Calculations on the band of the Si-O stretch of OH bonded to Si (mixed with the motion of the slab's own bonds; one mode per cell) at the reacting site before the step O-HfCl3* + H2 → O-HfHCl2* + HCl (earlier: HfCl4 binds at O-H and loses Cl as HCl) on hydroxylated (101) face of α-cristobalite SiO2 with 4.9 OH nm⁻² present as single silanols (1.6 nm² cell) with rev-vdW-DF2 yield a d_avg of the bonds involved in the stretching mode of 1.647 Å.